| Compound | Symmetry | Theory | Average volume per atom [Å³ per atom] |
|---|---|---|---|
| ScRuP | P-62m | DFT-LDA | 14.4 |
| VFeBi | F-43m | SevenNet-0 (machine-learned potential) | 17.6 |